DFT results

HSE06 predicts that Cl on C's site in C in Fd-3m (charge +1) (remark: from a small supercell, whose images affect the defect strongly) has a distance from Cl to C (the 3 nearest C) of 1.72 Å, a stretching force constant between Cl and C (the 3 nearest C) of 10.3 eV/Å², a distance from Cl to C (the 4th nearest C) of 2.01 Å and a stretching force constant between Cl and C (the 4th nearest C) of 10.1 eV/Å².